FeBi2ScO6 (R3), (0001) plane strained biaxially by +2.25% by DFT (PBEsol) (remark: not the ground state) -> maximum local spin moment 3.691 Bohr magnetons, strain energy 11.38 meV per atom, ⟨σ_∥⟩ (tension positive) 6.111 GPa
CrAgCs2F6 (P-3m1) by DFT (r2SCAN) -> maximum local spin moment 2.870 Bohr magnetons
V3RbO6F (R-3) by PBE+U -> maximum local spin moment 1.100 Bohr magnetons
CoPd (R-3m) by DFT (PBEsol) (remark: doubtful: the k-mesh, or the interpolation on it, may be too coarse) -> maximum local spin moment 1.970 Bohr magnetons; vs experiment: CoPd (phase not stated): ordered moment 2 μB (for Co, neutron diffraction)
hexagonal GdCl3, +2% uniaxial deformation along [0001] by revPBE -> maximum local spin moment 7.050 Bohr magnetons
CoCu2O3 (P2_1/m) by PBE+U -> maximum local spin moment 2.680 Bohr magnetons
LaBi2FeO6 (R3), at 10 GPa by DFT (PBEsol) -> maximum local spin moment 3.895 Bohr magnetons
Ni3BGe (I4/mcm) by DFT (PBE) -> maximum local spin moment 0.000 Bohr magnetons
TiMnCl6, two-dimensional structure, ε_biax = +1.2% in plane by DFT (PBE) -> maximum local spin moment 4.364 Bohr magnetons
Cu3Co3MnNb (P-4m2) by BLYP -> maximum local spin moment 3.501 Bohr magnetons
CrHgBa3O6 (C2/c) by PBE+U -> maximum local spin moment 2.150 Bohr magnetons
SrMn2Sb2O8 (R-3) by PBE+U -> maximum local spin moment 4.600 Bohr magnetons